Calculated properties

Compound; Space group; System; Theory; Remark; Result
InPO; #12; -; HSE06+D3(BJ); doubtful; directional harmonic mean hole mass ⟨1/m_h*⟩⁻¹ 0.603 mₑ
ZnNbVO6; Cm; -2% uniaxial strain along [100]; DFT (r2SCAN); -; "directional harmonic mean hole mass ⟨1/m_h*⟩⁻¹ 1.454 mₑ; strain-induced change in total energy 2.068 meV atom⁻¹; stress along the uniaxial loading direction (positive for tension) -2.650 GPa"
BaCaNH; #186; +2.4% uniaxial strain along [0001]; vdW-DF-cx; doubtful; directional harmonic mean hole mass ⟨1/m_h*⟩⁻¹ 1.728 mₑ
YBiO2Te; P21/m; -; WC; -; directional harmonic mean hole mass ⟨1/m_h*⟩⁻¹ 0.377 mₑ